Calculated properties

crystal & symmetry & system & method & calculated min. direct gap [eV] \\
\hline
montroydite (HgO) & Pnma, No. 62 & -0.75% [100] uniaxial strain & r2SCAN+rVV10 & 1.770 \\